* Fe3Ni in P4/mmm: G0W0 from PBEsol τ_e at 2 eV (G₀W₀, PBEsol starting point) 2.7 fs, electron inelastic mean free path at 2 eV (G0W0 on top of PBEsol) 0.8 nm, electron inelastic mean free path at 5 eV (G0W0 on top of PBEsol) 1.1 nm, inelastic lifetime τ of 2 eV holes from PBEsol-based G0W0 2.8 fs, hole λ_inel (2 eV, G₀W₀ on PBEsol) 0.5 nm, IMFP of majority-spin electrons relative to minority-spin electrons at 2 eV (single-shot GW, PBEsol orbitals) 28.4